Computed values

## Y2ScIrGa3Ge2 [No. 38]
PBEsol results
theoretical band-gap energy: 0.00 eV

## Y2LuAlO6 [No. 148], Sc-on-Y substitution (ScY), 1 in every 8 substituted
HSE06 results
cell length a: 5.584 Å
lattice parameter c: 13.39 Å
⟨d⟩ from the doped site to its 6 NNs: 2.168 Å
atomic volume change ΔΩ/Ω0: -0.737 %

## 4H-SnS2 [P63mc], Er substituting for Sn, 1 in 8
rVV10 results
remark: doubtful
net μ_spin per cell: 3.208 Bohr magnetons
largest local spin magnetic moment μ_spin: 2.821 Bohr magnetons

## Ba3WO5Cl2 [No. 11], neutral W vacancy (VW), 44-atom supercell
PBEsol results
remark: doubtful: the cell isn't fully relaxed
net μ_spin per cell: 2 Bohr magnetons
largest local spin magnetic moment μ_spin: 0.474 Bohr magnetons

## Nb2Pd4InGa [No. 47]
r²SCAN+SOC results
density of electronic states g(E) within roughly 0.4 eV on either side of the Fermi level: 0.622 states/eV per atom

## LaCrS3(010) [No. 62], t_film = 7.5 Å
r²SCAN+rVV10 results
CBM depth below vacuum: 5.04 eV

## chalcopyrite AgAlSe2, Be substituting for Ag, 1 in 8
r2SCAN results
cell length a: 5.933 Å
lattice parameter c: 10.97 Å
⟨d⟩ from the doped site to its 4 NNs: 2.321 Å
atomic volume change ΔΩ/Ω0: -1.952 %

## TlCl [Fm-3m], (001) surface, 15.8 Å film
PBEsol results
VBM depth below vacuum: 5.25 eV

## ScCo3B2 [P6/mmm], Ta substituting for Sc, 1 in 6
r2SCAN results
density of electronic states g(E) within roughly 0.4 eV on either side of the Fermi level: 0.506 states/eV per atom

## Cd4Zn2S3Te3 [No. 1], Ag-on-Cd substitution (AgCd) (site 3 of 4), 1 in every 8 substituted
PET-OMAD-S+D3(BJ) (machine-learned potential) results
energy of substitution: 1.27 eV

## Sr2IrCu3Ga4 [P-4m2], neutral Sr vacancy, 30-atom cell, from the pure elements
N12 results
remark: doubtful: it includes the strain energy of another functional's geometry
defect formation energy: 3.33 eV

## ordered Hf0.5Ti0.5C [No. 160]
MACE-MPA-0 (machine-learned potential) results
C44: 198.3 GPa
polycrystalline Poisson's ratio ν (Hill average): 0.199

## ZnHfO3 [No. 62]
r2SCAN results
theoretical band-gap energy: 3.67 eV

## Fr2Na3I5(010) [No. 12], t_film = 9.9 Å
HSE03 results
remark: doubtful: it includes the strain energy of another functional's geometry
surface energy per unit area: 0.15 J/m^2

## VMo2(001) [No. 139], t_film = 4.6 Å
PBEsol results
density of electronic states g(E) within roughly 0.2 eV on either side of the Fermi level: 1.847 states/eV per atom
spin polarization P close to the Fermi level: 15.80 %
largest local spin magnetic moment μ_spin: 0.371 Bohr magnetons

## ordered GaP0.6As0.4(100) [No. 5], t_film = 8.7 Å
r2SCAN results
VBM depth below vacuum: 4.95 eV

## ScPd2Ga(10-10) [No. 194], t_film = 11.1 Å
BEEF-vdW results
remark: doubtful: it includes the strain energy of another functional's geometry
surface energy per unit area: 1.52 J/m^2

## La8As4PSe3 [No. 166], Y-on-La substitution (YLa) (next to 3 As and 3 Se), 1 in every 16 substituted
r²SCAN+D3(BJ)-ATM+SOC results
density of electronic states g(E) within roughly 0.4 eV on either side of the Fermi level: 0.344 states/eV per atom

## AlTa2W5 [No. 6]
HSE06 results
mean atomic volume: 16.2 Å³/atom

## Li9SiGe2 [Immm]
LDA results
E_f: -0.35 eV per atom

## Au5Ag6Zn [No. 71]
BEEF-vdW results
remark: doubtful: it includes the strain energy of another functional's geometry
E_f: -0.04 eV per atom

## CaMg5AlGa [No. 15]
PBEsol results
mean atomic volume: 23.1 Å³/atom

## Mo2RuNi(100) [No. 139], t_film = 7.6 Å
HISS results
theoretical band-gap energy: 0.00 eV

## Zr2Ti3NbN6 [No. 25], neutral N vacancy (VN) (site 2 of 6), 48-atom supercell, elemental reference states
r2SCAN results
defect formation energy: 2.46 eV